Simulation summary

formula	symmetry	case	functional	result
TaSe2F	Imma	-	r2SCAN	DOS near E$_{F}$ (about ±0.2 eV) 0.187 states/eV per atom
Al$_{5}$PtCo$_{4}$	No. 123	shear strain of +2.25% between the [110] and [001] directions	HSE06	DOS near E$_{F}$ (about ±0.2 eV) 0.129 states/eV per atom; total energy per atom referenced to zero strain 2.258 meV per atom; shear stress τ 2.777 GPa